Simulation summary

formula	symmetry	system	theory	remark	result
amorphous In-Ga-Zn oxide (In:Ga:Zn = 2:3:1)	-	O atom (bonded to 1 In and 2 Ga; 2.77 Å from the defect) at interstitial H (charge -1; as H on metal; nearest metals Ga at 1.6 Å, In at 2.2 Å, Ga at 3.0 Å, Zn at 3.0 Å and Ga at 3.3 Å)	HSE06 on r2SCAN geometries	such values missed their lab check; a learned potential made the glass; usually not the lowest form at this charge; includes a lasting rearrangement of the glass	oxygen-17 quadrupolar coupling C_Q 5.03 MHz
amorphous Al2O3 with 7.2 OH per nm², carrying the product of Mo(C6H6)2 → Mo(C6H6)* + C6H6	-	reaction Mo(C6H6)* + H2 → MoH(C6H6)* + H* (with that H on an atom that held the fragment), 1.11 nm² cell, gas at 10 Pa	transition-state theory on r2SCAN+rVV10	not checked against measurements; a lower path may exist; one patch of a glass that a learned potential made; the precursor's own reaction is doubtful; the saddle may be that of another motion; the slab has a lower form; with estimated vibrations	log10(A / s⁻¹) for the reaction from the adsorbed state at 250 °C 13.4; decadic logarithm of the rate coefficient in s⁻¹ for reaction out of the adsorbed state at 250 °C -7.7
NiAl	Pm-3m	isolated [111] wire in vacuum, 1.27 nm in diameter,, Al27Ni27 per period, 54 atoms in total	PBEsol on rescaled r2SCAN geometries	-	density of states at the Fermi level 0.565 states/(eV atom)
B-Ta2O5	-	H-for-O substitution, at the 8f Wyckoff position with 2 Ta nearest neighbors averaging 1.92 Å, under the most favorable growth conditions for the defect, Δμ_H = -0.71 eV and Δμ_O = -4.29 eV with respect to the pure elements	r2SCAN with HSE06 band edges	not checked against measurements	defect formation energy at the valence band maximum (q = +1) -2.62 eV; formation energy ΔE_f with the Fermi level at the center of the bandgap -0.25 eV
AlH2(Me-amd) adsorbed on Al-terminated RuAl(100)	-	Me-amd: N,N'-dimethylacetamidinate	rev-vdW-DF2	this method missed its lab check on binding energies	harmonic Gibbs free energy of adsorption at 10 Pa and 200 °C -0.88 eV; harmonic Gibbs free energy of adsorption at 10 Pa and 300 °C -0.56 eV; harmonic Gibbs free energy of adsorption at 10 Pa and 400 °C -0.24 eV
β-Ga2O3	-	Si-for-Ga substitution, charge +1, at a 4-fold site of Ga, Cs symmetry, local vibrational mode: the 2nd highest of 4	HSE06 at r2SCAN's lattice	its lab check passed, but had no case like this	harmonic vibrational frequency 896 1/cm
a-ZrO2-coated a-Al2O3	-	Al atom (bonded to 5 O at 1.82 to 1.97 Å; 1.6 Å from the defect's centre; 0.1 Å into the amorphous ZrO2 from the interface) at an O vacancy (charge +1; spin moment 1 μB; 1.7 Å into the amorphous ZrO2 from the interface) in a stack	PBEsol ΔSCF on HSE06 geometries	atoms' shifts narrowly missed their lab check; one small model of the interface; the mean of any spin-split line; includes a wider rearrangement of the stack; the carrier is trapped on other atoms nearby; the frozen core made Al's shifts 12% off in test molecules; includes this model's interface dipole	ΔE_B(Al 2p) referenced to the average line position inside the a-Al2O3 layer without the defect 0.34 eV
homogeneous gas reaction in which TaCl5 and SiH2Cl2 swap ligands to yield TaHCl4 and SiHCl3	-	-	transition-state theory with Eckart tunneling on PW6B95-D3(BJ)//ωB97X-D3(BJ)	not checked against measurements	log₁₀[k_∞(100 °C)/(cm³ molec⁻¹ s⁻¹)] -23.8; log₁₀[k_∞(200 °C)/(cm³ molec⁻¹ s⁻¹)] -21.9; log₁₀[k_∞(300 °C)/(cm³ molec⁻¹ s⁻¹)] -20.7; log₁₀[k_∞(400 °C)/(cm³ molec⁻¹ s⁻¹)] -19.8
aniline adsorbed on bare Ge(100), with buckled dimers (p(2×2))	-	molecular adsorption, coverage 0.78 nm⁻²	HSE06-D3//r2SCAN+rVV10	the same calculation in r2SCAN+rVV10 missed its lab check	adsorption energy, negative when adsorption is favourable -1.42 eV
gas-phase reaction GeMe3(OMe) → GeMe3 + OMe	-	-	a collision-limit estimate on CCSD(T)//PBE0-D3(BJ)	not checked against measurements	upper bound on log10(k∞/s⁻¹) at 200 °C -25.4; upper bound on log10(k∞/s⁻¹) at 300 °C -17.8; upper bound on log10(k∞/s⁻¹) at 400 °C -12.4
Pb-doped polar orthorhombic Hf0.5Zr0.5O2 (Pca2₁) with Pb on 6.25% of cation sites and charge-compensating vacancies on 3.12% of O sites	-	cell relaxed to zero stress, single Hf15Zr15Pb2O62 SQS, lowest-energy polarization inversion path found with no imposed uniformity, 32 f.u.	GGA-PBEsol	not checked against measurements	polarisation switching barrier 30.0 meV per formula unit
clean Si(100)-p(2×2) surface with asymmetric dimers	-	C atom (bonded to H and 2 O, and to Si of the surface) of intact adsorbed HCOOH, surface coverage 0.85 nm⁻²	r2SCAN ΔSCF on r2SCAN+rVV10 geometries	at best metastable, as a reacted form is lower	C 1s binding energy (referenced to the vacuum level of the adsorbate-free surface, calibrated to one measured line) 291.45 eV
NaAlSi	P4/nmm	relaxed using the r2SCAN functional	r2SCAN + Boltzmann transport with a constant mean free path	this method missed its lab check; a component's sign depends on the scattering that is assumed; so anisotropic that a polycrystal's value can lie far from the mean	ordinary R_H (B ∥ a, B → 0, 295 K) 227 ×10⁻¹⁰ m³/C; ordinary Hall coefficient R_0 in the low-field limit (T = 295 K, H ∥ c, negative for electrons) 1.15 ×10⁻¹⁰ m³/C; ordinary Hall coefficient R_0 in the weak-field limit at 295 K, averaged over directions (negative for electron-like carriers) 152 ×10⁻¹⁰ m³/C
the gas-phase dissociative ionization e⁻ + PH(SiH3) → PH + SiH3⁺ + 2 e⁻	-	-	B2GP-PLYP-D3(BJ)//ωB97X-D3(BJ)	not checked against measurements	thermodynamic threshold energy at 0 K 10.79 eV
H solute at the Cu Σ5(310)[001] STGB (fcc)	-	GB solute coverage = 1.24 atoms nm⁻²	RPBE	the same calculation in r2SCAN missed its lab check	ΔE_seg of the lowest-energy segregation site vs. the most stable bulk Cu site (negative = favourable) -0.19 eV
hydroxylated MgO(111) (bridging OH coverage 13.1 nm⁻²)	-	reaction O-H* + Hf(NMe2)4 → O-Hf(NMe2)3* + HNMe2 (first ligand exchange), A = 0.91 nm² per surface cell	r2SCAN+rVV10	this method missed its lab check on barriers; crowded by its periodic images	ΔE‡ (from the adsorbed state) 0.35 eV; E_TS − E(separated reactants) -0.72 eV; reverse activation energy from the adsorbed products 1.26 eV